Simulation summary

MS2 run on SrCd2Sb2 [P-3m1] (remark: doubtful: it includes the strain energy of another functional's geometry) finished: formation energy = -0.51 eV atom⁻¹
GGA-PBEsol run on ThCr2Si2-type BaCu2S2 finished: formation energy = -1.00 eV atom⁻¹
r²SCAN run on HfZr2CN2 [P3m1] finished: formation energy = -1.69 eV atom⁻¹
GGA-PBEsol run on TiSe2 [I41/amd] finished: formation energy = -0.95 eV atom⁻¹
GGA-PBE run on HfTiC [R3m] finished: formation energy = -0.69 eV atom⁻¹
GGA-PBE run on GaAl2PSb2 [Cm] finished: formation energy = -0.27 eV atom⁻¹
GGA-PBE run on HfZrTi2N4 [Cmmm] (remark: doubtful: it includes the strain energy of another functional's geometry) finished: formation energy = -1.70 eV atom⁻¹
GGA-PBEsol run on ordered Ta0.75Nb0.25P [C2] finished: formation energy = -1.04 eV atom⁻¹
GGA-PBEsol run on Ti3CN [R3m] finished: formation energy = -1.24 eV atom⁻¹
GGA-PBEsol run on Ti4Al2CN [P-3m1] finished: formation energy = -1.03 eV atom⁻¹
PET-OMat-S (machine-learned potential) run on BeSnS2 [P-4m2] finished: formation energy = -0.44 eV atom⁻¹
PET-OMat-S (machine-learned potential) run on NiZn3 [P4/mmm] finished: formation energy = -0.12 eV atom⁻¹
PBE+D3(BJ) run on InGa2Sb3 [I-4m2] finished: formation energy = -0.09 eV atom⁻¹
GGA-PBE run on RuAgPt2 [P3m1] finished: formation energy = 0.17 eV atom⁻¹
PET-OMAD-S (machine-learned potential) run on B2 ruthenium monoaluminide [Pm-3m] finished: formation energy = -0.63 eV atom⁻¹; vs experimental value: formation enthalpy -0.64 eV/atom
GGA-PBEsol run on Cr3Si-type V3Pt finished: formation energy = -0.45 eV atom⁻¹
GGA-PBE run on ScGaAl2N4 [P-42m] finished: formation energy = -1.19 eV atom⁻¹
r²SCAN run on RuNiSi2 [P4/mmm] finished: formation energy = -0.43 eV atom⁻¹
PET-OMAD-S (machine-learned potential) run on SrZn5 [P6/mmm] finished: formation energy = -0.22 eV atom⁻¹
GGA-PBE run on ordered Nb0.5Ta0.5Co3 [P-6m2] finished: formation energy = -0.20 eV atom⁻¹
PET-OMAD-S (machine-learned potential) run on ordered LaSb0.25P0.75 [Pm-3m] finished: formation energy = -1.26 eV atom⁻¹
optB88-vdW run on vacancy-ordered double perovskite cesium hexabromostannate(IV) finished: formation energy = -1.63 eV atom⁻¹
PET-OMat-S (machine-learned potential) run on TiC2 [P6/mmm] (remark: doubtful: it relaxed to a cell whose proportions differ from the given one's by over 8%) finished: formation energy = 0.50 eV atom⁻¹
GGA-PBEsol run on Hf2CN [R3m] finished: formation energy = -0.97 eV atom⁻¹